| Compound | Method | Remark | Result |
|---|---|---|---|
| orthorhombic NiSi(001) deposited on zircon-type ZrSiO4(110) | r2SCAN+rVV10 with HSE06 band edges | this method failed a lab check: a barrier's change between two metals on one substrate | electron injection barrier 1.46 eV; hole injection barrier 5.03 eV |
| TiN(001) on TiO2(001) (anatase structure) | r2SCAN+rVV10 with HSE06 band edges | - | electron injection barrier 0.00515 eV |
| cubic LaSn3(100) deposited on hexagonal CdSe(10-10) | r2SCAN+rVV10 with HSE06 band edges | this method failed a lab check: a barrier's change between two metals on one substrate | electron injection barrier -0.158 eV; hole injection barrier 1.61 eV |
| fcc Pd(111) deposited on tetragonal SnO2(101), coincidence cell 2 | r2SCAN+rVV10 with HSE06 band edges | this method failed a lab check: a barrier's change between two metals on one substrate | electron injection barrier 0.438 eV; hole injection barrier 2.41 eV |